{"formula": "intermetallic AgCu2Ti", "sg": "I-4m2", "xc": "r2SCAN", "electronic density of states near the Fermi level (within about 0.2 eV) [states/eV per atom]": 0.786, "mean Fermi velocity ⟨vF⟩ [10⁵ m/s]": 2.962, "direction-averaged ωp [eV]": 3.946, "basal-plane Drude plasma energy ħω_p [eV]": 4.413, "Drude plasma energy ħω_p along the c axis [eV]": 2.788, "⟨ρλ⟩ (orientational average) [10⁻¹⁶ Ω m²]": 11.38}
{"formula": "Ti2NiGa", "sg": "P4/mmm", "xc": "LDA", "electronic density of states near the Fermi level (within about 0.2 eV) [states/eV per atom]": 0.918, "mean Fermi velocity ⟨vF⟩ [10⁵ m/s]": 2.645}
{"formula": "AlB3P2As2", "sg": "P3m1", "case": "+2% biaxial strain in the (0001) plane, other dimensions held", "xc": "revTPSS", "electronic density of states near the Fermi level (within about 0.2 eV) [states/eV per atom]": 0.096}
{"formula": "HfPdNi", "sg": "I4mm", "xc": "PBEsol", "electronic density of states near the Fermi level (within about 0.2 eV) [states/eV per atom]": 0.702, "mean Fermi velocity ⟨vF⟩ [10⁵ m/s]": 3.719, "direction-averaged ωp [eV]": 4.738, "basal-plane Drude plasma energy ħω_p [eV]": 5.273, "Drude plasma energy ħω_p along the c axis [eV]": 3.425, "⟨ρλ⟩ (orientational average) [10⁻¹⁶ Ω m²]": 10.10}
{"formula": "niobium tungsten silicide NbW2Si6", "sg": "C222", "xc": "MS2", "electronic density of states near the Fermi level (within about 0.2 eV) [states/eV per atom]": 0.242}
{"formula": "intermetallic BaMgZn2", "sg": "Amm2", "xc": "optPBE-vdW", "electronic density of states near the Fermi level (within about 0.2 eV) [states/eV per atom]": 0.658, "mean Fermi velocity ⟨vF⟩ [10⁵ m/s]": 4.713}
{"formula": "intermetallic Mn2CoGa", "sg": "P4mm", "xc": "HSE06", "remark": "doubtful: it relaxed to a cell whose proportions differ from the given one's by over 8%", "electronic density of states near the Fermi level (within about 0.2 eV) [states/eV per atom]": 0.263, "spin polarization ratio near the Fermi energy [%]": -14.09, "largest atomic spin magnetic moment [Bohr magnetons]": 4.399}
{"formula": "Hf2TaC2", "sg": "R-3m", "xc": "HSEsol", "electronic density of states near the Fermi level (within about 0.2 eV) [states/eV per atom]": 0.575}
{"formula": "Ti2Pd2Au2InAl", "sg": "P-4m2", "xc": "PBEsol", "electronic density of states near the Fermi level (within about 0.2 eV) [states/eV per atom]": 0.578, "Hill-averaged shear modulus GH [GPa]": 34.56, "Young's modulus (Voigt–Reuss–Hill average) [GPa]": 96.62, "second-order elastic constant C11 [GPa]": 228.9, "second-order elastic constant C12 [GPa]": 87.85, "second-order elastic constant C13 [GPa]": 153.0}
{"formula": "ordered W0.5Mo0.5Pt", "sg": "Pmm2", "xc": "HSE06", "electronic density of states near the Fermi level (within about 0.2 eV) [states/eV per atom]": 0.409, "mean Fermi velocity ⟨vF⟩ [10⁵ m/s]": 5.439}
{"formula": "intermetallic CdPtNiZn", "sg": "I-4m2", "xc": "v2-sregTM", "electronic density of states near the Fermi level (within about 0.2 eV) [states/eV per atom]": 0.342, "mean Fermi velocity ⟨vF⟩ [10⁵ m/s]": 7.751}
{"formula": "intermetallic WTaRu6", "sg": "P-6m2", "xc": "r2SCAN", "electronic density of states near the Fermi level (within about 0.2 eV) [states/eV per atom]": 1.256}
{"formula": "InAlPSb", "sg": "R3m", "xc": "LDA", "electronic density of states near the Fermi level (within about 0.2 eV) [states/eV per atom]": 0.072}
{"formula": "intermetallic MnAl", "sg": "P4/mmm", "case": "at 5 GPa", "xc": "HSE06", "electronic density of states near the Fermi level (within about 0.2 eV) [states/eV per atom]": 0.305, "spin polarization ratio near the Fermi energy [%]": -48.29, "largest atomic spin magnetic moment [Bohr magnetons]": 3.810, "lab value": "MnAl (τ, P4/mmm) at ambient pressure: ordered moment = 1.94 μB (for Mn)"}
{"formula": "Ti4NbCo", "sg": "P4/mmm", "xc": "r2SCAN", "electronic density of states near the Fermi level (within about 0.2 eV) [states/eV per atom]": 1.048, "spin polarization ratio near the Fermi energy [%]": 1.99, "largest atomic spin magnetic moment [Bohr magnetons]": 1.187}
{"formula": "GeSnS3Te", "sg": "P3m1", "case": "-1% biaxial strain in the (0001) plane", "xc": "rev-vdW-DF2", "electronic density of states near the Fermi level (within about 0.2 eV) [states/eV per atom]": 0.495, "energy relative to the unstrained structure [meV/atom]": 0.836, "average in-plane stress (σxx + σyy)/2 (tensile > 0) [GPa]": -0.435}